First-principles data

CoNi4Al5 (P3m1) | PBEsol | net magnetic moment 0.11 μB per atom
tetragonal MnPt4Co5 (P4/m) | WC | net magnetic moment 1.32 μB per atom
Ba2FeTaO6 (P4/mmm), +0.8% biaxial strain in the (001) plane | PBEsol (remark: not the ground state) | net magnetic moment 0.40 μB per atom
AmOBr (P4/nmm) | rev-vdW-DF2 | net magnetic moment 2.00 μB per atom
orthorhombic PuIn2 (Cmmm), +2.25% biaxial (100) strain at constant perpendicular cell length | optB86b-vdW (remark: not the ground state) | net magnetic moment 0.00 μB per atom
tetragonal Sr2Mn3Sb2O2 (I4/mmm), magnetic moments reversed on every other (100) plane | HSE06 | net magnetic moment 0.00 μB per atom
orthorhombic NiCo (Pmma), external pressure of 9 GPa | PBEsol | net magnetic moment 1.16 μB per atom [expt.: NiCo (Fm-3m) at ambient pressure: saturation moment per atom = 1.2 μB (extrapolated to 0 K and infinite field, magnetic induction)]
tetragonal VNbTaO6 (P4_2nm), magnetic moments reversed on every other (001) plane | PBEsol | net magnetic moment 0.00 μB per atom